When an Al_Si center (site 1 of 2) in α-trisilicon tetranitride (on 1 of 12 sublattice sites) is calculated with PW91 (remark: doubtful), the total magnetic moment per cell is 0.481 μ_B and the largest on-site spin moment is 0.052 μ_B.
When an Al2GaP3(100) slab (I-4m2) (t_film = 3.9 Å) is calculated with PBEsol, the ⟨d_NN⟩ is 2.289 Å, the film thickness t from the outermost nuclear positions is 3.575 Å and the minimum atomic pair distance r_min is 2.283 Å.